First-principles data

DFT-PBEsol run on intermetallic HfTiTaSn (P4mm) finished: ρ(300 K) = 34.8 μΩ cm
SCAN+rVV10 run on Na3SH (Pm-3m) finished: ΔEf = -0.86 eV/atom
DFT-PBEsol run on La2Zr2O5Se2 (I4/mmm), at 6 GPa (remark: without LO-TO splitting) finished: highest Γ-point phonon frequency = 863 1/cm
DFT-r2SCAN run on B2PAs (P-4m2), +1.5% shear strain between [100] and [001] (remark: without LO-TO splitting) finished: highest Γ-point phonon frequency = 772 1/cm
DFT-r2SCAN run on yttrium gallium nitride (YGaN2) (P2/m), lattice fixed to that of ScGaN2 finished: lowest Γ-point phonon frequency excluding acoustic modes (imaginary reported as negative) = -212.1 1/cm, orientationally averaged electronic relative permittivity εr,∞ = 7.948, mean long-wavelength refractive index = 2.819
SCAN run on titanium boride (Ti2B) (R3m) finished: calculated E_gap = 0.00 eV
r2SCAN+D3(BJ) run on GdHBr2 (P63/mmc) finished: net spin moment = 1.75 μB/atom
mBEEF run on KRb3SeTe (R3m) finished: ΔEf = -1.20 eV/atom